Simulation summary

| crystal | space group | method | bulk modulus B [GPa] |
|---|---|---|---|
| Ca₂Be₄As₃P | #8 | DFT-PBE | 73 |